Within ωB97M-V/C-PCM//B3LYP-D4, the aqueous cleavage of the Sn-O bond of Sn(OH)3-OSn(OH)3 (a cluster model of SnO2) by HF2⁻ (3 further explicit waters, etchant at 1 mol/L, a path on which the metal first binds the new group) (remark: this method missed its lab check; includes the metal's uptake of water; the metal may hold too few waters; forms with a further bridge, which can be much lower, were left out) is found to have a Gibbs energy of the product complex relative to the separated reactants (25 °C) of -150.2 kJ/mol.